First-principles data

Al1 Au6 La2 (space group P-3m1), (11-20) facet, 12.5-Å-thick slab / HSE06 / near-Fermi-level density of states (DOS, window half-width ≈ 0.2 eV): 0.364 states/eV per atom
Fe3 Pt1 (space group I4/mmm) / HISS (remark: doubtful: the run may have ended in a false, metastable or unconverged electronic or spin state) / near-Fermi-level density of states (DOS, window half-width ≈ 0.2 eV): 0.233 states/eV per atom / DOS spin polarization near E_F: -24.76 % / largest atomic spin magnetic moment: 3.332 μ_B; vs experiment: Fe3 Pt1 (Cu3Au type, Pm-3m): ordered moment = 2.7 μB (for Fe, 4.2 K, atomically ordered)
MoPt3Pd3, (0001) film, about 9 Å thick (on the ordered crystal's own axes), with Cu for the outermost Pd / HSE06 / near-Fermi-level density of states (DOS, window half-width ≈ 0.2 eV): 0.510 states/eV per atom
Ta2CoSi2 (space group C2/m), (100) surface, 12.6 Å film / HSE06 / near-Fermi-level density of states (DOS, window half-width ≈ 0.2 eV): 0.354 states/eV per atom
Nb1 O3 Sr1 (space group Pnma), (100) facet, 8.5-Å-thick slab / PBEsol / near-Fermi-level density of states (DOS, window half-width ≈ 0.2 eV): 0.401 states/eV per atom
Rh4Pt5Zn (space group P4/mmm) / TM / near-Fermi-level density of states (DOS, window half-width ≈ 0.2 eV): 1.480 states/eV per atom
Te8 Ti3 V1 (space group R-3m), 2D sheet, thickness 1 layer / r2SCAN+D3(BJ) / near-Fermi-level density of states (DOS, window half-width ≈ 0.2 eV): 0.489 states/eV per atom / DOS spin polarization near E_F: 50.73 % / largest atomic spin magnetic moment: 1.866 μ_B
P1 Se3 Sn4 (space group I4/mmm) / PBEsol / near-Fermi-level density of states (DOS, window half-width ≈ 0.2 eV): 0.414 states/eV per atom / VRH shear modulus G: 26.72 GPa / VRH Young's modulus: 69.89 GPa / c11: 142.1 GPa / c12: 28.18 GPa / c13: 19.20 GPa
Ag1 Cu5 Pt4 (space group P4/mmm), (101) facet, 5.4-Å-thick slab / r2SCAN / near-Fermi-level density of states (DOS, window half-width ≈ 0.2 eV): 0.773 states/eV per atom
Si1 Ti8 (space group I4/mmm), (100) facet, 17.2-Å-thick slab / r2SCAN / near-Fermi-level density of states (DOS, window half-width ≈ 0.2 eV): 1.135 states/eV per atom
Co1 Fe1 Mn1 Pd1 (space group P4mm), (110) facet, 5.8-Å-thick slab / PBEsol / near-Fermi-level density of states (DOS, window half-width ≈ 0.2 eV): 0.832 states/eV per atom / DOS spin polarization near E_F: -30.33 % / largest atomic spin magnetic moment: 3.892 μ_B
La2RhPtP2 (space group P-6m2) / HSE06 / near-Fermi-level density of states (DOS, window half-width ≈ 0.2 eV): 0.218 states/eV per atom
In1 O1 Sc1 (space group R-3m), (11-20) facet, 10.3-Å-thick slab / PBEsol / near-Fermi-level density of states (DOS, window half-width ≈ 0.2 eV): 0.316 states/eV per atom
HfZr2NbN4 (space group R-3m), (11-20) surface, 4.8 Å film / r2SCAN / near-Fermi-level density of states (DOS, window half-width ≈ 0.2 eV): 0.632 states/eV per atom
Au1 Ca3 Ge2 In3 (space group P-62m), (10-10) facet, 12.7-Å-thick slab / r2SCAN+SOC / near-Fermi-level density of states (DOS, window half-width ≈ 0.2 eV): 0.322 states/eV per atom
Pt7Sn3 (space group C2/m), (100) surface, 15.2 Å film / PBEsol / near-Fermi-level density of states (DOS, window half-width ≈ 0.2 eV): 0.327 states/eV per atom
Al3 Nb2 Pd1 (space group P63/mmc), (10-10) facet, 13.5-Å-thick slab / mTASK / near-Fermi-level density of states (DOS, window half-width ≈ 0.2 eV): 0.469 states/eV per atom
Ge1 Mg1 Mn1 (space group P4/nmm), (100) facet, 3.8-Å-thick slab / PBEsol / near-Fermi-level density of states (DOS, window half-width ≈ 0.2 eV): 0.740 states/eV per atom / DOS spin polarization near E_F: -19.70 % / largest atomic spin magnetic moment: 2.833 μ_B
N2 Sb1 U2 (space group I4/mmm) / HISS / near-Fermi-level density of states (DOS, window half-width ≈ 0.2 eV): 0.452 states/eV per atom / DOS spin polarization near E_F: 62.79 % / largest atomic spin magnetic moment: 1.422 μ_B
Al1 Ga2 La4 (space group R-3m), (10-11) facet, 13.3-Å-thick slab / PBEsol / near-Fermi-level density of states (DOS, window half-width ≈ 0.2 eV): 0.842 states/eV per atom
Al1 C2 Hf4 Se1 (space group P-6m2), (11-20) facet, 5.0-Å-thick slab / HISS / near-Fermi-level density of states (DOS, window half-width ≈ 0.2 eV): 0.469 states/eV per atom
S1 Se3 Sn1 V1 (space group Pm) / rev-vdW-DF2 / near-Fermi-level density of states (DOS, window half-width ≈ 0.2 eV): 0.554 states/eV per atom / DOS spin polarization near E_F: 59.36 % / largest atomic spin magnetic moment: 0.989 μ_B
In2 Nb5 (space group C2/m) / HISS / near-Fermi-level density of states (DOS, window half-width ≈ 0.2 eV): 0.565 states/eV per atom
Ga1 Zr2 (space group P63/mmc), (10-10) facet, 12.5-Å-thick slab / LDA / near-Fermi-level density of states (DOS, window half-width ≈ 0.2 eV): 1.214 states/eV per atom